We ran DFT (r2SCAN) on rhombohedral magnesium silicide (Mg9Si5) in R32, No. 155 and found that its modulus of rigidity is 41.1 GPa, its Young's modulus E is 101 GPa, its Poisson's ratio σ is 0.23, its crystallographic density Dx is 2.19 g/cm³, its B is 61.2 GPa and its Ranganathan–Ostoja-Starzewski anisotropy index is 0.67.
We ran DFT (r2SCAN) on orthorhombic scandium zirconium nitride (Sc2ZrN) in Immm, No. 71 and found that its volume-normalized absorption cross section of a small nanosphere in water (400–700 nm) is 26 μm²/μm³ and its volume-normalized absorption cross section of a small nanosphere in water (700–1350 nm) is 6.8 μm²/μm³.